Computed values

Q: What does HSE06 give for a Si vacancy near the SiO<sub>2</sub>/4H-SiC(1-100) interface (on the 4H-SiC side, 3.8 Å from interface 2, site with 4 C nearest neighbors) (remark: one site in one model; the defect moves or rebonds away from this site; this method missed its lab check)?
A: The effective correlation energy U_eff at charge state +1 is 0.68 eV, the effective correlation energy U_eff at charge state 0 is 0.55 eV and the effective correlation energy U_eff at charge state -1 is -0.03 eV.

Q: What does TASK give for a near-interfacial silicon vacancy in a SiO<sub>2</sub>/Si<sub>0.5</sub>Ge<sub>0.5</sub> heterostructure ((001) orientation, Si<sub>0.5</sub>Ge<sub>0.5</sub> strained in plane to match silicon) (a-SiO<sub>2</sub> side, 0.6 Å from interface 1, local coordination 1 Ge + 2 O + 1 Si) (remark: one site in one model; its rebonding leaves an atom further out short of a bond; not converged with the cell's size; the same calculation in HSE06 missed its lab check)?
A: The effective correlation energy U_eff at charge state -1 is 0.76 eV.

Q: What does HISS give for interstitial C near the a-HfO<sub>2</sub>/a-InGaZn<sub>4</sub>O<sub>7</sub> interface (1.1 Å into the amorphous InGaZn4O7 from interface 2, bonded to 3 O at charge +4, bonded to 1 In + 2 O at charge 0) (remark: one site in one model; includes a wider rearrangement of the stack; the defect moves or rebonds away from this site; not converged with the cell's size; its depth differs with its charge; the same calculation in HSE06 missed its lab check)?
A: The effective correlation energy U_eff at charge state +2 is 2.12 eV and the effective correlation energy U_eff at charge state +1 is -1.97 eV.

Q: What does HISS give for a P vacancy near the interface of pseudomorphic In0.5Ga0.5P on GaAs(001) (0.7 Å into the In0.5Ga0.5P from interface 1, at a site bonded to 3 Ga + 1 In) (remark: one site in one model; not converged with the cell's size; the same calculation in HSE06 missed its lab check)?
A: The effective correlation energy U_eff at charge state 0 is 0.04 eV and the effective correlation energy U_eff at charge state -1 is 0.59 eV.

Task: estimate the TASK result for Si on Hf's site near the interface of monoclinic HfO2(001) on amorphous SiO2 (1.3 Å into the monoclinic HfO2 from interface 1, at a site bonded to 7 O) (remark: one site in one model; the same calculation in HSE06 missed its lab check).
Answer: effective correlation energy U_eff at charge state 0 4.99 eV and effective correlation energy U_eff at charge state -1 -0.64 eV

Q: What does TASK give for Al on Si's site near the interface of Si3N4 on the polar faces of Al0.25Ga0.75N (2.6 Å into the amorphous Si3N4 from interface 1, the metal face, (0001), of Al0.25Ga0.75N against Si3N4, at a site bonded to 4 N) (remark: one site in one model; involves a charge at which the stack's own anions bond to each other; the defect moves or rebonds away from this site; not converged with the cell's size; the same calculation in HSE06 missed its lab check)?
A: The effective correlation energy U_eff at charge state +1 is -0.27 eV and the effective correlation energy U_eff at charge state 0 is 0.12 eV.

Task: estimate the TASK result for interstitial hydrogen near the SiO<sub>2</sub>/Si(001) heterointerface (0.4 Å from interface 1 in a-SiO<sub>2</sub>, bonded to 1 O for q = +1 and to 1 Si for q = -1) (remark: one site in one model; its rebonding leaves an atom further out short of a bond; the same calculation in HSE06 missed its lab check).
Answer: effective correlation energy U_eff at charge state 0 0.08 eV

Q: What does HSE06 give for a Ga vacancy near the interface of pseudomorphic Al0.25Ga0.75N on GaN(0001) (4.2 Å into the Al0.25Ga0.75N from interface 1, the Ga face, (0001), of GaN against Al0.25Ga0.75N, at a site bonded to 4 N) (remark: one site in one model; the defect moves or rebonds away from this site; not converged with the cell's size; a broken-symmetry spin state; this method missed its lab check)?
A: The effective correlation energy U_eff at charge state +2 is -0.39 eV.

Task: estimate the HISS result for an O vacancy near the interface of amorphous La2O3 on amorphous HfO2 (5.4 Å into the amorphous HfO2 from interface 1, at a site bonded to 3 Hf) (remark: one site in one model; the carrier is trapped on other atoms nearby; the same calculation in HSE06 missed its lab check).
Answer: effective correlation energy U_eff at charge state -1 -0.86 eV

Q: What does TASK give for near-interfacial oxygen vacancy in the SiO<sub>2</sub>/Ge(001) system (site in the amorphous SiO<sub>2</sub> film, 0.7 Å off interface 2, bonds to 1 germanium and 1 silicon) (remark: one site in one model; the same calculation in HSE06 missed its lab check)?
A: The effective correlation energy U_eff at charge state +1 is -1.23 eV.

Q: What does HISS give for interstitial H near the interface of SiO2 on Si0.75Ge0.25(110) strained to Si (0.4 Å into the amorphous SiO2 from interface 1, bonded to 1 Si at charge +1, bonded to 1 Si at charge -1) (remark: one site in one model; its rebonding leaves an atom further out short of a bond; the same calculation in HSE06 missed its lab check)?
A: The effective correlation energy U_eff at charge state 0 is -1.07 eV.

Q: What does HISS give for near-interfacial oxygen vacancy in the Al<sub>2</sub>O<sub>3</sub>/Si(001) system (interface 2 between the lower (001) face of Si and amorphous Al<sub>2</sub>O<sub>3</sub>, 5.3 Å into the Al<sub>2</sub>O<sub>3</sub>, 3 Al nearest neighbours) (remark: one site in one model; includes a wider rearrangement of the stack; not converged with the cell's size; a lower structure may be missing; the same calculation in HSE06 missed its lab check)?
A: The effective correlation energy U_eff at charge state +1 is -0.80 eV.

Q: What does HISS give for a Ga vacancy near the interface of SiO<sub>2</sub> on the polar faces of Al<sub>0.25</sub>Ga<sub>0.75</sub>N (in Al<sub>0.25</sub>Ga<sub>0.75</sub>N, 1.2 Å from interface 2 (Al<sub>0.25</sub>Ga<sub>0.75</sub>N (000-1), N face, against SiO<sub>2</sub>), 4 N neighbours) (remark: one site in one model; the defect moves or rebonds away from this site; includes a wider rearrangement of the stack; not converged with the cell's size; the same calculation in HSE06 missed its lab check)?
A: The effective correlation energy U_eff at charge state +3 is 0.62 eV, the effective correlation energy U_eff at charge state +2 is 1.01 eV, the effective correlation energy U_eff at charge state 0 is -0.25 eV and the effective correlation energy U_eff at charge state -1 is 0.02 eV.

Q: What does HISS give for a Ge vacancy near the interface of pseudomorphic Ge on Si(001) (5.1 Å into the Ge from interface 1, at a site bonded to 4 Ge) (remark: one site in one model; the same calculation in HSE06 missed its lab check)?
A: The effective correlation energy U_eff at charge state -1 is 0.28 eV.

Q: What does HSE06 give for interstitial oxygen close to the interface of o-Hf<sub>0.5</sub>Zr<sub>0.5</sub>O<sub>2</sub>(100) with amorphous SiO<sub>2</sub> (located 0.5 Å inside the amorphous SiO<sub>2</sub> layer from interface 2, coordinated by 1 O + 1 Zr at charge 0 and by 1 Hf + 1 Si + 1 Zr at charge -2) (remark: one site in one model; the defect moves or rebonds away from this site; this method missed its lab check)?
A: The effective correlation energy U_eff at charge state -1 is -0.10 eV.

Task: estimate the DD-PBE0 result for an interstitial O<sub>2</sub> molecule in amorphous In-Ga-Zn oxide (In:Ga:Zn = 1:4:1) (sites beside voids, averaged) (remark: a learned potential made the glass; not checked against measurements, and a related check on crystals missed).
Answer: effective U parameter (correlation energy) 0.15 eV